DFT results

| Formula | Symmetry | System | Theory | Remark | Result |
|---|---|---|---|---|---|
| Ba3Ga3Si2NbO14 | P321 | Sb substituting for Si, 1 in 4 | r2SCAN+rVV10 | - | net spin moment of the cell 1 μB; largest spin moment on one atom 0.269 μB |
| AgBa5 | P4/mmm, #123 | - | MACE-MPA-0 (machine-learned potential) | - | lowest optical phonon at the zone centre (negative if imaginary) 23.07 cm⁻¹ |
| Ca2CuGe2 | C2/m | Ta substituting for Ca (11-fold site), 1 in 12 | PET-MAD-S 1.6 (machine-learned potential) | - | substitution energy 2.31 eV |
| ZnCu4Ca2Ge3 | P-4m2, #115 | - | MS-B86bl | - | density of states within about 0.4 eV of the Fermi level 0.391 states/eV per atom |
| Hf3PTe3 | P21/m, #11 | neutral Te vacancy defect (3-fold site), 28-atom simulation cell, with respect to the elemental phases | BEEF-vdW | doubtful: it includes the strain energy of another functional's geometry | formation energy 2.83 eV |
| Cu7Ni3 | C2/m, #12 | (0 1 0) slab, 3.5 Å slab | r2SCAN+rVV10 | - | density of states within about 0.2 eV of the Fermi level 0.957 states/eV per atom |
| NiHf2Ge2 | C2/m, #12 | (0 0 1) slab, 8.5 Å slab | PBEsol | - | density of states within about 0.2 eV of the Fermi level 0.975 states/eV per atom |
| Tl3Rb6AsP2 | C2, #5 | - | PBEsol | - | volume 37.5 Å³/atom |